PET-OMat-S (machine-learned potential) run on SrNiSi2 (R3m), (11-20) surface, 3.9 Å film finished: γ_surf = 0.87 J m-2
HISS run on Y5CuGa4 (101) (P4/mmm, No. 123), 13.7-Å-thick slab (remark: doubtful: it includes the strain energy of another functional's geometry) finished: γ_surf = 1.37 J m-2
r2SCAN run on Ti2Pd2AlSb (110) (I-42d, No. 122), 8.5-Å-thick slab finished: γ_surf = 1.75 J m-2
LDA run on HfPtNiZn (100) (I-4m2, No. 119), 9.9-Å-thick slab (remark: doubtful: it includes the strain energy of another functional's geometry) finished: γ_surf = 2.19 J m-2
r2SCAN run on Ga2AlP3 (100) (C2, No. 5), 17.3-Å-thick slab finished: γ_surf = 1.01 J m-2
PBEsol run on AgIn8 (100) (I4/mmm, No. 139), 14.7-Å-thick slab finished: γ_surf = 0.51 J m-2
SevenNet-0 (machine-learned potential) run on TiTaW (P3m1), (11-20) surface, 9.0 Å film finished: γ_surf = 2.49 J m-2
vdW-DF3-opt2 run on Pd2Au6Al (100) (C2/m, No. 12), 7.0-Å-thick slab (remark: doubtful: it includes the strain energy of another functional's geometry) finished: γ_surf = 1.16 J m-2